{"formula": "tetragonal manganese aluminum", "sg": "P4/mmm", "case": "non-spin-polarized", "xc": "r²SCAN", "formation energy [eV/atom]": 0.17, "expt.": "MnAl (phase not stated): formation enthalpy = -43.4 kJ/mol"}